DFT results

GGA-PBEsol run on (101) surface of α-cristobalite SiO₂ with 4.9 Q³ silanols/nm², band of the torsion of OH bonded to Si (one mode per cell) at the reacting site before the step O-HfCl3* + H2S → O-HfCl2(SH)* + HCl (earlier: HfCl4 binds at O-H and loses Cl as HCl), 1.6 nm² surface cell (remark: such values missed their lab check in r2SCAN+rVV10) finished: ω_harm = 529 cm^-1
r²SCAN+rVV10 run on Si(100)-(2×1), with one H on each dimer atom, band of the umbrella of CH3 bonded to Si (3 modes per cell) at the reacting site after the step Si-H* + SiMe3Cl → Si-SiMe3* + HCl, 1.2 nm² cell (remark: the product may have lower forms) finished: harmonic freq. (intensity-weighted avg.) = 1255 cm^-1, ω_harm (D in place of H) = 993 cm^-1